{"formula": "Cr2Se3", "sg": "P-31c, No. 163", "case": "substitutional Zn on the Cr site (site 2 of 3), 1 out of 16", "xc": "SOGGA11", "mean density of states in a window of roughly ±0.4 eV centred on EF [states/eV per atom]": 0.402, "M_tot per cell [μB]": 44.01, "largest local spin magnetic moment μ_spin [μB]": 2.880}
{"formula": "B8 AlP", "case": "substitutional Ge on the Al site, 1 out of 36", "xc": "r2SCAN+D3(BJ)", "remark": "doubtful", "mean density of states in a window of roughly ±0.4 eV centred on EF [states/eV per atom]": 0.168}
{"formula": "V3Mo5N8", "sg": "P2/m", "case": "neutral N vacancy (site 2 of 4), 32-atom cell", "xc": "HSE06", "mean density of states in a window of roughly ±0.4 eV centred on EF [states/eV per atom]": 0.289}
{"formula": "MoTe8TiW2", "sg": "Pmm2, No. 25", "case": "neutral Te antisite on the W site (site 1 of 2), supercell size: 24 atoms", "xc": "HSEsol", "mean density of states in a window of roughly ±0.4 eV centred on EF [states/eV per atom]": 0.373}
{"formula": "InTe8Zr4", "sg": "R-3m, No. 166", "case": "neutral In antisite on the Te site (3-fold site), supercell size: 26 atoms", "xc": "r2SCAN", "mean density of states in a window of roughly ±0.4 eV centred on EF [states/eV per atom]": 0.490}
{"formula": "Bi2Te3-type In2Te3", "xc": "TM", "mean density of states in a window of roughly ±0.4 eV centred on EF [states/eV per atom]": 0.340}
{"formula": "Pb6S5", "sg": "C2/m, No. 12", "xc": "r2SCAN", "mean density of states in a window of roughly ±0.4 eV centred on EF [states/eV per atom]": 0.150, "Hill-averaged shear modulus GH [GPa]": 19.31, "Hill-averaged Young's modulus [GPa]": 50.81, "Poisson's ratio (Voigt–Reuss–Hill average)": 0.316, "aggregate compressional wave velocity VP [km/s]": 3.066, "polycrystalline shear wave velocity [km/s]": 1.592}
{"formula": "Au2PtY", "sg": "I-4m2, No. 119", "xc": "HSE12", "mean density of states in a window of roughly ±0.4 eV centred on EF [states/eV per atom]": 0.240}
{"formula": "L12 PtNi3", "sg": "Pm-3m", "case": "Sc substituting for Ni, 1 in 24", "xc": "optPBE-vdW", "mean density of states in a window of roughly ±0.4 eV centred on EF [states/eV per atom]": 1.514, "spin polarization near the Fermi level [%]": -42.01, "largest local spin magnetic moment μ_spin [μB]": 0.655}
{"formula": "Al2SnZr5", "sg": "Fmmm, No. 69", "case": "substitutional Hf on the Zr site (14-fold site), 1 out of 20", "xc": "r2SCAN-L", "mean density of states in a window of roughly ±0.4 eV centred on EF [states/eV per atom]": 1.176}
{"formula": "GaIrZr4", "sg": "P4/mcc, No. 124", "case": "neutral Ir antisite on the Ga site, supercell size: 24 atoms", "xc": "optPBE-vdW", "mean density of states in a window of roughly ±0.4 eV centred on EF [states/eV per atom]": 1.245}
{"formula": "Nb2Se3Te3", "sg": "Pm, No. 6", "xc": "LDA", "mean density of states in a window of roughly ±0.4 eV centred on EF [states/eV per atom]": 0.476}
{"formula": "Ag4Au5In3", "sg": "Cm, No. 8", "case": "neutral vacancy on the In sublattice (next to 3 Ag, 5 Au and 4 In), supercell size: 36 atoms", "xc": "r2SCAN", "mean density of states in a window of roughly ±0.4 eV centred on EF [states/eV per atom]": 0.268}
{"formula": "Al2C", "sg": "P63/mmc, No. 194", "case": "substitutional Pb on the Al site, 1 out of 36", "xc": "rVV10", "mean density of states in a window of roughly ±0.4 eV centred on EF [states/eV per atom]": 0.120}
{"formula": "AgCo2Cu2", "sg": "P3m1, No. 156", "case": "substitutional Li on the Ag site (site 2 of 2), Li doping level: 16.7%", "xc": "r2SCAN", "mean density of states in a window of roughly ±0.4 eV centred on EF [states/eV per atom]": 0.549, "spin polarization near the Fermi level [%]": -49.42, "M_tot per cell [μB]": 21.36, "largest local spin magnetic moment μ_spin [μB]": 1.915}
{"formula": "corundum-type O3V2", "case": "substitutional Sn on the vanadium site, 1 out of 16", "xc": "mBEEF", "mean density of states in a window of roughly ±0.4 eV centred on EF [states/eV per atom]": 0.468, "spin polarization near the Fermi level [%]": 100, "M_tot per cell [μB]": 31, "largest local spin magnetic moment μ_spin [μB]": 2.055}